Simulation summary

Task: estimate the r2SCAN on HSE06 geometries result for hydrogen at an interstitial site next to magnesium replacing hafnium in ferroelectric orthorhombic HfO2 (charge 0, spin 1/2, about C1 symmetry, nucleus: O with 3 Hf at 2.05 to 2.15 Å, 2.76 Å from the atom with the most spin) (remark: this charge is never the stable one; the electron may be partly the host's own; in a test radical the isotropic part was over 25% off the all-electron value).
Answer: ¹⁷O A_iso -6.36 MHz and axial component of the ¹⁷O hyperfine tensor, (A∥ − A_iso)/2 -4.92 MHz

Q: What does HSE06 give for fluorine replacing oxygen next to aluminum replacing silicon in hafnon (HfSiO4) (charge -1, spin 1/2, about Cs symmetry, nucleus: O with 1 Si at 1.63 Å and 2 Hf at 2.11 to 2.25 Å, 4.35 Å from the atom with the most spin, mean of 2 alike) (remark: this charge is never the stable one)?
A: The ¹⁷O A_iso is -2.48 MHz, the axial component of the ¹⁷O hyperfine tensor, (A∥ − A_iso)/2 is -0.15 MHz and the Voronoi spin population of the atom is 0.001 electrons.